| Compound | Symmetry | System | Method | Quadrupole coupling constant CQ(²⁷Al) [MHz] | Nuclear quadrupole coupling asymmetry η | Spin density integrated over the atom's Voronoi cell [electrons] | Atomic s spin population ρs (PAW sphere) [electrons] | p-orbital spin population in the atom's PAW sphere [electrons] | d-orbital spin population in the atom's PAW sphere [electrons] |
|---|---|---|---|---|---|---|---|---|---|
| wurtzite AlN | P63mc | B on Al's site next to Li on Al's site, charge 0, spin 1, about C1 symmetry, nucleus: Al with 4 N at 1.87 to 1.91 Å, 4.57 Å from the atom with the most spin | HSE06 | 5.01 | 0.56 | -0.004 | -0.003 | -0.005 | 0.003 |
| α-Al2O3 | R-3c | Zn on Al's site next to Zr on Al's site, charge -1, spin 1/2, about C1 symmetry, nucleus: Al with 6 O at 1.78 to 2.01 Å, 3.64 Å from the atom with the most spin | HSE06 | -6.87 | 0.35 | 0.004 | 0.003 | 0.002 | 0.001 |